Formula & Space group & Case & Method & Remark & Result \\
\hline
ScBi3Ru2O9 & C2/m & at 20 GPa & r²SCAN & doubtful & shortest distance from Bi to its first shell of neighbours 2.337 Å \\
ordered Ba₂Sn₀.₅Ge₀.₅Bi₂ & Cm, monoclinic & - & r²SCAN & - & shortest distance from Bi to its first shell of neighbours 2.801 Å; longest distance from Bi to its first shell of neighbours 2.992 Å \\
Bi2WO6 & C2/m & - & r²SCAN & - & shortest distance from Bi to its first shell of neighbours 2.294 Å; longest distance from Bi to its first shell of neighbours 2.719 Å \\
Bi₂AsSe₂ & C2/m, monoclinic & - & r2SCAN+D3(BJ) & - & shortest distance from Bi to its first shell of neighbours 2.676 Å; longest distance from Bi to its first shell of neighbours 3.054 Å \\